According to AM05, wurtzite CdS (space group P63mc) (+2% uniaxial strain along [0001]) (remark: doubtful) has an average ε∞ of 6.127 and a mean long-wavelength refractive index of 2.475. Experiment gives unstrained CdS (P63mc) a refractive index of 2.5 (average index). Experiment gives unstrained CdS (hexagonal, P63mc) an electronic permittivity of 5.3 (298 K).